DFT results

According to MS2, A15 GeV3 (cell parameters taken from V3Si) has a DOS within ~0.2 eV of E_F of 1.319 states/eV per atom, a DOS spin polarization near E_F of -14.12 % and a maximum site-projected spin moment of 0.113 μ_B.